Calculated properties

| formula | space group | system | theory | average DOS within approximately ±0.4 eV of the Fermi level [states/eV per atom] |
|---|---|---|---|---|
| SrAg6Zn6 | C2/m | - | GAM | 0.333 |
| Hf4NbC2N3 | Cm | neutral Hf vacancy (site 4 of 4), 30-atom cell | DFT (LDA) | 0.239 |
| La10Sn3Sb3 | P-62m | neutral Sn vacancy, 32-atom cell | DFT (PBEsol) | 1.143 |
| Ta2NbWS8 | Pmm2 | - | r2SCAN+rVV10 | 0.501 |